First-principles data

YTi2Ga4 [I4/mmm] by WC → N(E) within ~0.4 eV of E_F 0.804 states/eV per atom